Computed values

crystal  space group  method  remark  result
Ag2Ta  Cmcm  DFT (r2SCAN)  -  ρ_calc 12.74 g/cm3; average nearest-neighbor distance 2.829 angstrom; a-axis length 8.551 angstrom; b-axis lattice constant 5.112 angstrom; c lattice constant 4.731 angstrom; mean distance d_avg of the 12 nearest atoms from the Ag site 2.900 angstrom
BiGaInN  P3m1  hybrid DFT (HSE06)  without LO-TO splitting  highest phonon wavenumber at q = 0 (without LO–TO splitting) 587 cm^-1